## rutile GeO2, vacancy on the O sublattice adjacent to a vacancy on the O sublattice
r2SCAN results
metastable (+3/+2) CTL above the VBM: -0.34 eV

## M'-GdTaO4 (11-1), top layer O, then 2 O
r2SCAN results
offset of occupied surface levels above the VB edge: 0.24 eV
tensile surface stress τ averaged over in-plane directions: 2.3 N/m

## Mo1 O7 Te1 Zn2 (P2_1), vacancy on the O sublattice, 2a position with (x, y, z) = (0.25, 0.99, 0.05)
DD-RSH-CAM results
remark: further charges may be stable
(+2/0) CTL above the VBM: 3.68 eV
(+2/0) CTL below the CBM: 2.49 eV
(0/-2) CTL above the VBM: 5.66 eV
(0/-2) CTL below the CBM: 0.50 eV

## diamond cubic Si (Fd-3m), Au on Si's site
r2SCAN results
remark: at or just beyond a band edge in HSE06
(+2/+1) CTL above the VBM: -0.15 eV
(-1/-2) CTL above the VBM: 0.94 eV

## AgGa0.65In0.35Te2 (I-42d), random substitutional alloy
r²SCAN+rVV10 results
ΔHf: -0.31 eV atom⁻¹

## Hg1 S1 Sn1 (001) (P2_1/m), top layer Hg, then S
r²SCAN+rVV10 results
γ_surf: 0.27 J m-2

## Al8 Cu4 Np1 (110) (I4/mmm), top layer half a layer of Cu, then 2 Al
r2SCAN results
magnetic moment within the atomic spheres of the uppermost Np atoms: 3.48 Bohr magnetons

## Er1 Fe2 Si2 (101) (I4/mmm), top layer half a layer of Er, then Fe
r2SCAN results
remark: 4f moments left out
magnetic moment within the atomic spheres of the uppermost Fe atoms: 2.46 Bohr magnetons

## O4 Pd2 Y1 (101) (I4_1/a), top layer O, then YO
r2SCAN results
vacuum work function: 5.00 eV

## Cu1 Pt2 S4 (010) (P2/m), top layer Pt, then 2 S, from the bulk band edges
r2SCAN results
E_vac − E_CBM: 4.97 eV

## Mn1 O4 Si1 Zn1 (110) (Cmcm), top layer half a layer of Mn, then 3 O
r²SCAN+U results
γ_surf: 1.03 J m-2

## O1 Pb2 Ti6 (0001) (P-3m1), top layer O, then Pb
r2SCAN results
vacuum work function: 4.23 eV